{"formula": "diamond cubic silicon", "case": "Sn(Si)–Au(Si) pair, overall spin moment 1 μB when the defect charge is 0, 0 μB when it is -1", "xc": "hybrid DFT (HSE06)", "remark": "such energies were too low in their lab check", "Eem for electron capture at q = 0 (vertical, if radiative) [eV]": 0.24, "vertical optical transition energy for electron ionization at q = -1 [eV]": 0.52, "photon energy of vertical emission on hole capture at charge -1, if radiative [eV]": 0.62, "vertical optical ionization energy, hole to the valence band, initial charge state 0 [eV]": 0.89}
{"formula": "h-boron nitride", "sg": "P63/mmc, No. 194", "case": "C(N)–C(B) pair, C_2v configuration in charge state -1, lattice parameters fixed to experiment", "xc": "hybrid DFT (HSE06)", "C–C bond length at the defect [Å]": 1.404}
{"formula": "bare NiSi(010), in the setting Pnma, whose b is the shortest axis", "case": "C atom (in C4H9S; bonded to 2 H and 2 C; one of 2 alike) of reacted BuSH (split into C4H9S (on Si) and H (on Si)), coverage 0.89 per nm²", "xc": "PBEsol ΔSCF on r2SCAN+rVV10 geometries", "remark": "not checked against measurements; the thin slab distorts; the surface is metastable, as it has a lower form; other products may be lower; the hole is probably overscreened in this small cell", "core-level C 1s binding-energy shift (relative to C bonded to 2 H and 2 C in gaseous BuSH, the higher in binding energy of 2 such, after adding the adsorbate-free surface's work function) [eV]": -1.01}
{"formula": "zinc-blende BP", "sg": "F-43m", "case": "interstitial As, charge +1, no free-carrier scattering", "xc": "HSE06 (partly with r2SCAN force constants) + T-matrix and Boltzmann transport", "remark": "the same calculation in r2SCAN missed its lab check on dopants that give free carriers; rough, as it's largely extrapolated to long waves; from a small supercell, whose images affect the defect strongly", "lattice part of the thermal conductivity at 300 K with 1 × 10²¹ defects per cm³ [W/(m·K)]": 39.2}
{"formula": "the reaction CF3CO* → CCF3* + O* on Rh(100)", "xc": "r2SCAN+rVV10//rev-vdW-DF2", "remark": "not checked against measurements", "ΔE of reaction with adsorbates at infinite separation [eV]": -0.32}
{"formula": "H-doped rutile GeO2 (P42/mnm) with 3.12% of the O sites substituted (2.2×10²¹ cm⁻³)", "case": "regularly spaced neutral dopants, constrained to the pristine r2SCAN cell, no SO coupling", "xc": "TASK on r2SCAN geometries", "remark": "the same calculation in HSE06 missed its lab check; its carriers are neither clearly free nor bound", "computed doped-minus-undoped band gap difference using the host-like band edges [eV]": 0.405}
{"formula": "gaseous Nb(NH2)2F3", "xc": "ωB97X-D3(BJ)", "μ [D]": 2.80}
{"formula": "antipolar Pbca phase of ZrO2 with 12.5% Ti substitution on the cation sublattice", "case": "epitaxially strained to the (111) plane of the polar phase at +2% biaxial strain, in its own lowest-energy orientation, single Zr28Ti4O64 SQS", "xc": "DFT-PBEsol", "remark": "not checked against measurements", "pseudocubic short-axis length [Å]": 5.028, "median of the three pseudocubic lattice parameters [Å]": 5.077, "longest pseudocubic lattice parameter [Å]": 5.265}
{"formula": "Si/Ti-terminated TiSi(210) with one Ti atom 5.1 Å below the surface replaced by Hf", "case": "lattice constants b < c < a", "xc": "rev-vdW-DF2", "remark": "this method missed its lab check on pure metals", "reaction energy ΔE for host + Hf(s) → Hf-substituted host + Ti(s) [eV]": 0.11}
{"formula": "the reaction Ir(C2H4)2(acac)* + O* → Ir(CH3C(O)CC(CH3)O)(C2H4)2* + OH* on Ir(211) precovered with 7.7 O per nm²", "case": "1.82 nm² cell, acac: acetylacetonate", "xc": "harmonic transition-state theory on optB88-vdW//rev-vdW-DF2", "remark": "the same calculation in rev-vdW-DF2 missed its lab check on clean surfaces' barriers; the barrier may be too high, as the path starts above the reactants' lowest state; may be too fast, as any rise to the separated fragments isn't counted", "log10 of the site-normalized forward rate constant in s⁻¹ at unit coverages, 200 °C": -14.7, "log10 of the site-normalized forward rate constant in s⁻¹ at unit coverages, 300 °C": -10.0, "log10 of the site-normalized forward rate constant in s⁻¹ at unit coverages, 400 °C": -6.7}
{"formula": "IrO2", "sg": "P42/mnm", "case": "Pd migration by the interstitial mechanism", "xc": "DFT (r2SCAN)", "Bader charge of Pd in the lowest-energy configuration [e]": 0.73, "Pd magnetic moment in the lowest-energy configuration [μ_B]": 0, "ground-state relaxation volume [Å^3]": 12.7, "shortest Pd-O distance in the lowest-energy state [Å]": 1.95, "shortest Pd-Ir distance in the lowest-energy state [Å]": 2.43}
{"formula": "m-hafnia", "case": "N(i)–Ti(Hf) pair, M_tot = 0 μ_B at q = -1, M_tot = 1 μ_B at q = -2, metastable state at q = -1", "xc": "HISS", "remark": "one charge is never the lowest (negative U); the host also self-traps holes; such barriers missed their lab check, and real ones can be far lower", "Marcus barrier for valence-band hole capture by the -2 charge state [eV]": 2.49}
{"formula": "wurtzite gallium(III) nitride", "sg": "P63mc, No. 186", "case": "B(Ga)–As(N) pair, charge 0, Cs symmetry, local vibrational mode: the highest of 5", "xc": "RPBE at r2SCAN's lattice", "vibrational frequency in the harmonic approximation [cm^-1]": 828}
{"formula": "O vacancy with added H near the interface of HfO2/SiO2 on Si(001)", "case": "depth 0.1 Å into a-SiO2 above interface 1, the upper Si(001) face", "xc": "DFT (r2SCAN)", "remark": "one site in one model; not checked against measurements", "ΔE_pass (molecular H2 reference, EF at Si midgap, negative if exothermic) [eV]": 0.66}
{"formula": "bare (10-10)-oriented AlN substrate", "case": "etch step NF3(g) → 3 F (each on 1 Al) + N (on 1 Al and 1 N), with the surface's Al-N formed, and Al-N, Al-N and Al-N parted (NF3 breaking its N-F bond), simulation box with 0.93 nm² in-plane area", "xc": "r2SCAN+rVV10", "remark": "crowded by its periodic images; charges from the smooth valence density", "total Bader charge Q of the gas-derived atoms in the adsorbed-product structure [e]": -2.91}
{"formula": "abstraction SnCl2(g) + GeH3(g) → SnCl(g) + GeH3Cl(g)", "xc": "transition-state theory with Eckart tunneling on PBE0-D3(BJ)//ωB97X-D3(BJ)", "remark": "overstated, as the saddle lies below the reactants", "log10 of the high-pressure-limit rate constant (cm³ molecule⁻¹ s⁻¹) at 100 °C": -11.3, "log10 of the high-pressure-limit rate constant (cm³ molecule⁻¹ s⁻¹) at 200 °C": -11.8, "log10 of the high-pressure-limit rate constant (cm³ molecule⁻¹ s⁻¹) at 300 °C": -12.1, "log10 of the high-pressure-limit rate constant (cm³ molecule⁻¹ s⁻¹) at 400 °C": -12.3}
{"formula": "HfZrO4 (HZO)", "sg": "Pc, No. 7", "case": "W(Hf)–Si(Hf) pair, polar orthorhombic phase, Hf/Zr in alternating (001) planes, q = 0, S = 1, approx. C1 symmetry", "xc": "r2SCAN on HSE06 geometries", "sum of Hf atomic spin populations [electrons]": 0.03, "sum of O atomic spin populations [electrons]": 0.42, "sum of Si atomic spin populations [electrons]": 0.00, "sum of W atomic spin populations [electrons]": 1.44, "sum of Zr atomic spin populations [electrons]": 0.10}
{"formula": "α-quartz silicon dioxide", "sg": "P3221, No. 154", "case": "Na(i)–Zr(Si) pair, charge 0, spin 1/2, about C1 symmetry, nucleus: O with 1 Si at 1.58 Å, 1 Zr at 2.06 Å and 1 Na at 2.14 Å, 2.06 Å from the atom with the most spin", "xc": "r2SCAN on HSE06 geometries", "remark": "this charge is never the stable one; in a test radical the isotropic part was over 25% off the all-electron value", "a_iso(¹⁷O) [MHz]": -18.4, "¹⁷O anisotropic HFCC A_aniso (A∥ = A_iso + 2A_aniso) [MHz]": -3.08}
{"formula": "2-atom Ni nanocluster on β-Si3N4(10-10) whose surface holds 4.5 NH2 and 4.5 NH per nm²", "case": "unreacted adsorbed state", "xc": "r2SCAN+rVV10", "remark": "this method missed its lab check; may include a change of the surface itself; an atom lies within the surface; a lower flat form between the capping groups may have been missed; rests on an intact structure that is metastable against reacting with the surface", "heaped or upright minus flat-lying energy difference [eV]": -0.14}
{"formula": "a-In–Ga–Zn–O with cation ratio In:Ga:Zn = 1:2:1", "case": "O atom (bonded to 1 In and 2 Ga; 3.23 Å from the defect) at interstitial H (charge +1; as a hydroxyl; nearest metals Zn at 2.4 Å, Ga at 2.5 Å, In at 2.7 Å, Zn at 2.8 Å and Zn at 2.9 Å)", "xc": "DFT (r2SCAN)", "remark": "not checked against measurements; a learned potential made the glass; without the cell's charged background, about 0.2 eV higher per unit of positive charge; with the core hole its sign may differ", "initial-state oxygen 1s core-electron binding energy minus its mean value in the film without defects [eV]": 0.25, "ΔEB(O 1s, initial state) with respect to the same site in the defect-free cell [eV]": 0.12}
{"formula": "tetragonal (P42/nmc) ZrO2 with S on 1.56% of the anion sites", "case": "stress-free, Zr32O63S cell", "xc": "DFT (r2SCAN)", "remark": "the same calculation in r2SCAN+rVV10 missed its lab check; the tetragonal cell is distorted, and is tetragonal only on average; functionals disagree widely", "mean static relative permittivity at constant strain": 43.9, "lowest principal low-frequency permittivity at constant strain, electronic plus ionic": 19.2, "middle principal static relative permittivity at fixed strain": 53.9, "largest principal static dielectric constant at fixed strain": 58.7}
{"formula": "gas-phase insertion MoHCp(CO)3 + SiF2 → Mo(SiHF2)Cp(CO)3", "xc": "ωB97X-D3(BJ)", "298 K reaction entropy at 1 bar [J/(mol K)]": -183.3, "ΔZPE of reaction [kJ mol⁻¹]": 12.1}
{"formula": "tetragonal (P42/nmc) Hf0.5Zr0.5O2 with La on 6.25% of the cation sites, Gd on 6.25% of the cation sites and compensating vacancies on 3.12% of the O sites", "case": "stress-free, one quasi-random Hf14Zr14La2Gd2O62 cell", "xc": "hybrid DFT (HSE06)", "remark": "not checked against measurements; the tetragonal cell is distorted, and is tetragonal only on average", "direction-averaged optical permittivity": 4.49}
{"formula": "wurtzite GaN with Sr on 25% of the cation sites and Hf on 25% of the cation sites", "case": "stress-free, one quasi-random Ga24Sr12Hf12N48 cell, uniform polarization reversal through the layered hexagonal structure", "xc": "DFT (LDA)", "remark": "the same calculation in r2SCAN+rVV10 missed its lab check; real films switch at far lower fields", "intrinsic switching field from the maximum slope of the energy path, forward [MV/cm]": 26.7, "intrinsic Ec from the steepest slope of the path (backward) [MV/cm]": 19.6}
{"formula": "bixbyite indium(III) oxide", "case": "V(In)–Ga(In) pair, In sites: CN = 6 to O, d_avg = 2.19 Å, and CN = 6 to O, d_avg = 2.19 Å, M = 1 μB (q = 0), 0 μB (q = -1)", "xc": "HISS", "ΔQ in the one-dimensional configuration coordinate diagram (0/-1) [amu^½ Å]": 3.36, "peak atomic displacement for the 0/-1 charge-state pair [Å]": 0.14}
{"formula": "a-In–Ga–Zn–O with cation ratio In:Ga:Zn = 3:1:1", "case": "Zn atom (bonded to 4 O at 1.87 to 1.98 Å), undefected host, quenched structure no. 8", "xc": "r2SCAN with semicore states", "remark": "such values missed their lab check; a learned potential made the glass", "⁶⁷Zn NQCC (C_Q) [MHz]": -16.4}
{"formula": "Ge4SeS3", "sg": "P-1, No. 2", "case": "Mg(i), ordered phase of the alloy", "xc": "hybrid DFT (HSE06)", "remark": "the guest may have taken a host atom's site", "nearest-neighbor Mg-S distance (charge state 0) [Å]": 2.45}
{"formula": "MoSe2 (2H polytype, P63/mmc) containing 3.2×10²⁰ N atoms per cm³ on 1% of its Se lattice sites", "case": "ordered uncharged dopants in a bulk layered crystal, r2SCAN+rVV10-optimized lattice of the undoped material, spin-orbit effects ignored", "xc": "TASK on r2SCAN+rVV10 geometries", "remark": "not checked against measurements; its carriers are neither clearly free nor bound; the valence band edge is ill-defined", "computed average energy above Ev of the dopant-induced gap band in the minority-spin channel [eV]": 0.16, "computed lower edge of the spin-down (minority) in-gap impurity band relative to EV [eV]": 0.13, "computed height of the minority-spin in-gap dopant band top above the VB edge [eV]": 0.21, "occupied fraction of the minority-spin impurity band in the gap [%]": 7, "weight of the minority-spin in-gap impurity states on the N site [%]": 11, "combined contribution of the sites adjacent to the N dopant to the spin-minority defect band in the gap [%]": 15}
{"formula": "an O vacancy with added 2 H near the interface of amorphous HfO2 on amorphous SiO2", "case": "0.8 Å into the amorphous SiO2 from interface 1", "xc": "TASK", "remark": "one site in one model; a metastable level in HSE06; the same calculation in HSE06 missed its lab check", "+2/+1 trap level above the valence band edge of amorphous HfO2 [eV]": 4.31, "+1/0 trap level above the valence band edge of amorphous HfO2 [eV]": 0.32}
{"formula": "α-Al2O3", "sg": "R-3c", "case": "interstitial Mo, charge +1, spin 1/2, about Ci symmetry, nucleus: Al with 6 O at 1.83 to 2.00 Å, 2.85 Å from the atom with the most spin, mean of 2 alike", "xc": "DD-PBE0 on HSE06 geometries", "remark": "the isotropic part lacks core polarization", "²⁷Al Fermi contact coupling A_iso [MHz]": 3.71, "²⁷Al dipolar hyperfine coupling b (A∥ = a_iso + 2b) [MHz]": 0.55}
{"formula": "a-In–Ga–Zn–O with cation ratio In:Ga:Zn = 1:1:2", "case": "O atom (bonded to 1 In and 2 Ga; 2.77 Å from the defect) at an O vacancy holding two H (charge 0; as two H on metals; the missing O was bonded to 1 Ga and 2 Zn; nearest metals Ga at 1.9 Å, Zn at 1.9 Å, Zn at 2.1 Å, Zn at 3.1 Å and Ga at 3.3 Å)", "xc": "DFT (r2SCAN)", "remark": "such values missed their lab check; a learned potential made the glass", "electric quadrupole coupling constant C_Q of the O-17 nucleus [MHz]": 5.77, "quadrupolar asymmetry": 0.07}
{"formula": "amorphous In-Ga-Zn oxide (In:Ga:Zn = 4:1:1)", "case": "In atom (with a share of the trapped electrons; neighbours O at 2.13, 2.18, 2.19, 2.28 and 2.36 Å; nearest metal In at 2.92 Å; 2.16 Å from the defect) at an O vacancy (charge 0; the missing O was bonded to 4 In; nearest metals In at 1.9 Å, In at 2.2 Å, In at 2.3 Å, In at 2.7 Å and In at 3.9 Å)", "xc": "HSE06 ΔSCF on r2SCAN geometries", "remark": "not checked against measurements; a learned potential made the glass", "In 3d chemical shift in binding energy, referenced to the average of all In sites in the defect-free film [eV]": -0.27}